First-principles data

| Crystal | System | Method | Remark | Desorption energy of both gaseous products [eV] |
|---|---|---|---|---|
| α-cristobalite SiO₂(101) at a single-silanol coverage of 4.9 groups/nm² | etch step (*O)SnF3 + HF(g) + H2O(g) → *OH + H2O(g) + SnF4(g) (HF breaking the last Sn-O back bond, with H2O as the proton's relay; once the site has reacted with 2 HF; Sn in place of the reacting Si atom; the site also has a dative bond to *OH), A_cell = 1.63 nm² | rev-vdW-DF2//r2SCAN+rVV10 | not checked against measurements; a better way to the gas may need less; other bonds change too | 1.99 |
| hydroxylated m-HfO₂(001) [7.6 bridging OH nm⁻²] | etch step *Hf + *OH + HCl(g) + H2O(g) → *Hf-Cl + H2O(g) + H2O(g) (HCl turning OH into H2O, with H2O as the proton's relay), 1.06 nm² slab cell | RPBE//r2SCAN+rVV10 | not checked against measurements; a better way to the gas may need less | 0.63 |